DFT results

ZrPtSi in Pnma, (001) surface, 15.1 Å film by GGA-PBEsol -> WF 3.95 eV